According to DFT (r2SCAN), rhombohedral PdCa₄O₆ in R3̄c (at 300 K) has a median free path (heat carriers) of 13 nm, a median speed (heat carriers) of 3.5 km/s and a median lifetime (heat carriers) of 3.4 ps.
According to DFT (r2SCAN), triclinic In₂O₅P in P1̄ (at 300 K) has a median free path (heat carriers) of 35 nm, a median speed (heat carriers) of 2.7 km/s and a median lifetime (heat carriers) of 12 ps.
At the r²SCAN+U level, orthorhombic Mn₂Zn₄K₂Si₄O₁₅ in Imm2 (at 300 K) shows a median free path (heat carriers) of 15 nm, a median speed (heat carriers) of 2.7 km/s and a median lifetime (heat carriers) of 4.8 ps.
At the DFT (r2SCAN) level, rhombohedral Y₃O₃Se in R3̄ (at 600 K) shows a median free path (heat carriers) of 28 nm, a median speed (heat carriers) of 3.0 km/s and a median lifetime (heat carriers) of 8.6 ps.
According to r²SCAN+rVV10, rhombohedral ScKTeSe in R3m (at 300 K) has a median free path (heat carriers) of 13 nm, a median speed (heat carriers) of 1.9 km/s and a median lifetime (heat carriers) of 7.2 ps.
At the DFT (r2SCAN) level, MnGa2Se2S2 in P1 (at 300 K) shows a median free path (heat carriers) of 120 nm, a median speed (heat carriers) of 2.4 km/s and a median lifetime (heat carriers) of 46 ps.
According to r²SCAN+U, tetragonal VFeAsO₆ in P4₂nm (at 600 K) has a median free path (heat carriers) of 17 nm, a median speed (heat carriers) of 4.4 km/s and a median lifetime (heat carriers) of 2.9 ps.
At the DFT (r2SCAN) level, orthorhombic Cd₂GeAs₄ in Pnma (at 300 K) shows a median free path (heat carriers) of 120 nm, a median speed (heat carriers) of 1.7 km/s and a median lifetime (heat carriers) of 58 ps.
At the DFT (r2SCAN) level, trigonal EuLi₂SiO₄ in P3₁21 (at 300 K) shows a median free path (heat carriers) of 41 nm, a median speed (heat carriers) of 3.0 km/s and a median lifetime (heat carriers) of 14 ps.
According to DFT (r2SCAN), tetragonal Al₂SiS in I4̄2d (at 300 K) has a median free path (heat carriers) of 110 nm, a median speed (heat carriers) of 3.7 km/s and a median lifetime (heat carriers) of 28 ps.
According to DFT (r2SCAN), tetragonal BiGaCo₂Nb₂ in I4̄2d (at 600 K) has a median free path (heat carriers) of 28 nm, a median speed (heat carriers) of 2.7 km/s and a median lifetime (heat carriers) of 10 ps.
At the DFT (r2SCAN) level, orthorhombic AlAsTe in Pca2₁ (at 300 K) shows a median free path (heat carriers) of 39 nm, a median speed (heat carriers) of 2.3 km/s and a median lifetime (heat carriers) of 18 ps.
According to r²SCAN+U, tetragonal RhFeMgO₄ in P4₁22 (at 300 K) has a median free path (heat carriers) of 170 nm, a median speed (heat carriers) of 3.5 km/s and a median lifetime (heat carriers) of 41 ps.
According to r²SCAN+rVV10, Ba2Zn2As3 in C2/m (at 300 K) has a median free path (heat carriers) of 28 nm, a median speed (heat carriers) of 2.1 km/s and a median lifetime (heat carriers) of 14 ps.
At the DFT (r2SCAN) level, Cd4BeS5 in I-4 (at 300 K) shows a median free path (heat carriers) of 190 nm, a median speed (heat carriers) of 2.5 km/s and a median lifetime (heat carriers) of 62 ps.
At the DFT (r2SCAN) level, Gd2TiO5 in Pnma (at 300 K) shows a median free path (heat carriers) of 10 nm, a median speed (heat carriers) of 2.4 km/s and a median lifetime (heat carriers) of 5.7 ps.
At the r²SCAN+rVV10 level, rhombohedral Al₂Zn₃Te₆ in R3 (at 300 K) shows a median free path (heat carriers) of 120 nm, a median speed (heat carriers) of 1.8 km/s and a median lifetime (heat carriers) of 64 ps.
According to DFT (r2SCAN), rhombohedral TiIn₂CaO₆ in R3 (at 600 K) has a median free path (heat carriers) of 32 nm, a median speed (heat carriers) of 3.3 km/s and a median lifetime (heat carriers) of 8.1 ps.
At the r²SCAN+U level, cubic Co₃O₄ (at 600 K) shows a median free path (heat carriers) of 75 nm, a median speed (heat carriers) of 4.0 km/s and a median lifetime (heat carriers) of 18 ps.
According to r²SCAN+rVV10, orthorhombic Sr₄BaS₅ in Immm (at 600 K) has a median free path (heat carriers) of 25 nm, a median speed (heat carriers) of 2.4 km/s and a median lifetime (heat carriers) of 8.6 ps.